Computed values

1. HfO2 [Pca21], (010) surface, 10.0 Å film: HSEsol ionization potential 8.2 eV
2. CaAl2Si2, film, in (11-20) orientation,, about 8 Å thick, with strontium in place of the outermost calcium: PBE ionization potential 3.5 eV